First-principles data

## GeSnO4 (space group P21/c), +0.8% biaxial strain in the (001) plane
HSE06@PBE results
computed band gap Eg: 2.39 eV

## ordered Hf₀.₅Zr₀.₅Se₂ (space group P2₁/m, no. 11)
PBE results
calculated density: 6.873 g/cm3
mean nearest-neighbor separation: 2.708 Å
lattice constant a: 7.385 Å
b lattice parameter: 3.952 Å
c lattice constant: 10.02 Å
angle between the a and c axes of the conventional cell: 104.5 °